Simulation summary

Sc2H2FBr3 [P3m1, trigonal] (+4.5% shear deformation between [11-20] and [0001]) was studied in rev-vdW-DF2, where its strain-induced change in total energy equals 0.704 meV per atom and its σ_shear equals 0.294 GPa.
Within HSE06+BSE, NaClF6 [R-3m] is found to have an electron–hole binding energy of the lowest direct excitonic state of 2.618 eV and a lowest optically allowed excitonic transition energy of 1.880 eV.
GaSbO4 [P2/c] was studied in r²SCAN, where its average nearest-neighbor distance at the 6-coordinate Sb site equals 1.996 angstrom.
FeB2 [P6/mmm, hexagonal] was studied in r²SCAN, where its magnetization M equals 0.31 μ_B/atom.
Within LDA, CaHfN2 [P4/nmm] is found to have a hole effective mass mh* harmonically averaged over directions of 0.594 m_0.
Within r2SCAN+rVV10, Ba2ZrTiN4 [P4mm, tetragonal] is found to have a hole effective mass mh* harmonically averaged over directions of 0.554 m_0.
AgCuIn2 [P-6m2, hexagonal] was studied in HISS, where its atomic volume equals 19.5 A^3/atom.
Within GGA-PBEsol, Dy2CuGa [P4/mmm, tetragonal] (under uniaxial strain of -2.25% in the [001] direction, other dimensions fixed) (remark: not the ground state) is found to have a magnetization M of 2.35 μ_B/atom.